| crystal | symmetry | method | POP share of the total electron scattering rate at 600 K (pure crystal) [%] | thermoelectric power factor (PF) anisotropy ratio, best/worst axis, with electron doping optimised for the best axis (AMSET, T = 600 K) | AMSET-calculated best-axis power factor (PF) at 600 K, maximized over electron concentration [μW/(cm K²)] | electrical conductivity σ calculated with AMSET for 10¹⁹ cm⁻³ electron doping at 600 K [S/cm] | AMSET carrier mobility at an n-type doping level of 10¹⁹ cm⁻³ and T = 600 K [cm²/Vs] |
|---|---|---|---|---|---|---|---|
| chalcopyrite LiAlTe2 | - | AMSET without the carriers' screening of phonons (r2SCAN's bands fitted to HSE06's, with spin-orbit coupling) | 94 | 1.1 | 15.4 | 51 | 32 |
| La2GaN3 | C2/c | AMSET without the carriers' screening of phonons (r2SCAN's bands fitted to HSE06's, with spin-orbit coupling) | 99 | 4.5 | 9.7 | 9 | 5 |